Compound & System & Method & Remark & Result \\
\hline
m-hafnia & complex of interstitial nitrogen and titanium replacing hafnium (N_{i}–Ti_{Hf}), M_tot = 0 μ_B at q = +3, M_tot = 1 μ_B at q = +2, metastable state at q = +3 & HISS & - & generalised configuration coordinate offset ΔQ between the +3 and +2 charge states 2.57 amu^½ Å; largest shift in atomic position between the relaxed +3 and +2 charge states 0.13 angstrom \\
interstitial oxygen near the 4H-SiC(11-20)/SiO2 interface & on the a-SiO2 side, 0.0 Å from interface 1, bonds to Si: 3 at charge +2, 2 at charge -2 & HSE06 & one site in one model; includes a wider rearrangement of the stack; the defect moves or rebonds away from this site; its depth differs with its charge; this method missed its lab check; includes rebonding & mass-weighted structural difference between the equilibrium geometries in charge states +2 and 0 13.4 amu^½ Å \\
corundum (aluminum oxide) & complex of a missing oxygen atom and lanthanum replacing aluminum (VO–LaAl), spin magnetic moments of 1 and 0 μB in charge states +3 and +2, respectively & HISS & - & generalised configuration coordinate offset ΔQ between the +3 and +2 charge states 1.74 amu^½ Å; largest shift in atomic position between the relaxed +3 and +2 charge states 0.18 angstrom \\
beta-silicon nitride & complex of a missing nitrogen atom and hafnium replacing silicon (VN–HfSi), N site with Si coordination number 3 and average bond distance 1.73 Å, supercell moment 0 μB for charge +3, 1 μB for charge +2, metastable atomic arrangement for charge +2 & r²SCAN & one charge is never the lowest (negative U); one charge would lose its carrier to a band & generalised configuration coordinate offset ΔQ between the +3 and +2 charge states 4.27 amu^½ Å; largest shift in atomic position between the relaxed +3 and +2 charge states 0.69 angstrom \\
wurtzite aluminum nitride & technetium replacing aluminum (TcAl), spin magnetic moments of 2 and 1 μB in charge states +2 and +1, respectively & HISS & - & generalised configuration coordinate offset ΔQ between the +2 and +1 charge states 1.50 amu^½ Å; largest shift in atomic position between the relaxed +2 and +1 charge states 0.12 angstrom \\